HSE06 with spin–orbit coupling gives p-type transport in pyrite-type zinc disulfide a S (600 K, doping 1e+18 cm⁻³) of 638 μV/K, a S (600 K, doping 1e+19 cm⁻³) of 440 μV/K, a S (600 K, doping 1e+20 cm⁻³) of 246 μV/K and a S (600 K, doping 1e+21 cm⁻³) of 86 μV/K.
r²SCAN predicts that MgAgAs-type HoAuSn has a vibrational free energy at 50 K of 20 meV atom⁻¹, a vibrational free energy at 100 K of 13 meV atom⁻¹, a vibrational free energy at 200 K of -14 meV atom⁻¹, a vibrational free energy at 298 K of -52 meV atom⁻¹, a vibrational free energy at 600 K of -216 meV atom⁻¹ and a vibrational free energy at 1000 K of -492 meV atom⁻¹.
HSE06 with spin–orbit coupling gives free carriers (electrons) in Sr4ZrTi3O12 in Pmmm a peak thermoelectric power factor per relaxation time at 300 K of 17 ×10¹⁰ W/(m K² s), a peak thermoelectric power factor per relaxation time at 600 K of 44 ×10¹⁰ W/(m K² s) and a peak thermoelectric power factor per relaxation time at 900 K of 65 ×10¹⁰ W/(m K² s).
r2SCAN+rVV10 gives Ga4SnSb2Te in I-42m (at a temperature of 600 K) a frequency ω at which the normalized cumulative κL reaches 50% of 33 1/cm and a frequency ω at which the normalized cumulative κL reaches 90% of 85 1/cm.
r2SCAN+rVV10 gives CdZn2Te3 in Cc (at a temperature of 300 K) a third- to second-order force ratio F3/F2 in percent at classical thermal displacements of 22, a percentage contribution of four-phonon processes to the scattering of heat-carrying phonons of 18 and a percentage contribution of tunneling to thermal conductivity of 2.
r²SCAN gives rubidium metatitanate (Rb2TiO3) in Cmce (at a temperature of 300 K) a median speed of the phonons responsible for heat conduction along the easiest heat-flow direction of 2.0 km s⁻¹ and a median lifetime of heat-carrying phonons along the direction of highest thermal conductivity of 1.1 ps.
r²SCAN predicts that SrGeS2 in Pmc21 (at a temperature of 300 K) has a lattice contribution to the thermal conductivity of 2.3 W m-1 K-1, a monoisotopic lattice thermal conductivity of 2.3 W m-1 K-1, a lattice thermal conductivity of a polycrystal with 100 nm grains of 1.8 W m-1 K-1, a phonon thermal diffusivity of 1.4 mm²/s, a CV per unit volume of 1.65 MJ/(m³ K) and a heat-capacity-weighted mean anharmonic linewidth relative to frequency (%) of 3.5.
r²SCAN gives Fe3ZnC in R-3m a square root of the per-axis mean-square displacement (MSD) of Fe at 0 K of 0.041 Å, a square root of the per-axis mean-square displacement (MSD) of Zn at 0 K of 0.043 Å and a square root of the per-axis mean-square displacement (MSD) of C at 0 K of 0.050 Å.
r²SCAN predicts that BeCdSi2P4 in I-4 (at 600 K) has a lattice thermal conductivity along the a axis within a single 100 nm grain of 4.9 W m-1 K-1, an intragrain lattice thermal conductivity along b for a grain size of 100 nm of 4.9 W m-1 K-1 and a single-grain lattice thermal conductivity κl (c axis, 100 nm grain) of 4.2 W m-1 K-1.
r2SCAN with spin–orbit coupling predicts that p-type transport in Sr6SbP3 in P21/m (remark: The undoped crystal's own electrons and holes change the coefficient by 10 μV/K or more up to 10¹⁸ per cm³ at 900 K, and the second set's often at heavier doping and lower temperature too. Those values hang on the gap, and on giving electrons and holes the same relaxation time. r2SCAN usually makes a gap too narrow. HSE06 gives these bands a gap of 1.28 eV) has a S (600 K, doping 1e+18 cm⁻³) of 625 μV/K, a S (600 K, doping 1e+19 cm⁻³) of 427 μV/K, a S (600 K, doping 1e+20 cm⁻³) of 228 μV/K and a S (600 K, doping 1e+21 cm⁻³) of 15 μV/K.
r²SCAN gives AgAu2O4 in I41/a (at a temperature of 300 K) a lattice thermal conductivity along the a axis within a single 100 nm grain of 8.4 W m-1 K-1, an intragrain lattice thermal conductivity along b for a grain size of 100 nm of 8.4 W m-1 K-1 and a single-grain lattice thermal conductivity κl (c axis, 100 nm grain) of 8.2 W m-1 K-1.
r2SCAN with spin–orbit coupling predicts that p-type transport in Na5ReO6 in C2/m (remark: The holes are so heavy that they may hop rather than move in bands, which the calculation assumes) has a S (300 K, doping 1e+18 cm⁻³) of 872 μV/K, a S (300 K, doping 1e+19 cm⁻³) of 674 μV/K, a S (300 K, doping 1e+20 cm⁻³) of 476 μV/K and a S (300 K, doping 1e+21 cm⁻³) of 278 μV/K.
r²SCAN predicts that Zn3Ta2O8 in C2/c has a root mean square displacement (RMSD) of Zn along the crystallographic a axis at 298 K of 0.083 Å, a u_rms(Zn) along b at 298 K of 0.091 Å, a √⟨u_c²⟩ of Zn at 298 K of 0.097 Å, a root mean square displacement (RMSD) of Ta along the crystallographic a axis at 298 K of 0.070 Å, a u_rms(Ta) along b at 298 K of 0.072 Å and a √⟨u_c²⟩ of Ta at 298 K of 0.067 Å.
r2SCAN and r2SCAN+rVV10 predicts that Sr3AlSb3 in Cmce has a highest polar LO phonon frequency of 308 1/cm.
r²SCAN gives CuInAl4Se8 in C2 a single-crystal elastic constant C11 of 78.2 GPa, a single-crystal elastic constant C12 of 34.6 GPa, a single-crystal elastic constant C13 of 12.2 GPa, a single-crystal elastic constant C22 of 63.3 GPa, a single-crystal elastic constant C23 of 33.3 GPa and a single-crystal elastic constant C33 of 78.3 GPa.
r²SCAN gives Hg2GeSiP4 in I-4 a maximum longitudinal piezoelectric stress coefficient of 0.09 C m⁻², a highest longitudinal piezoelectric charge constant d of 0.8 pC/N, a maximum shear piezoelectric coefficient d of 4.7 pC/N, an absolute hydrostatic piezoelectric constant dh of 0.0 pC/N, a maximum longitudinal g coefficient of 5.1 mV m/N and a highest thickness coupling coefficient k_t² of 0.0 %.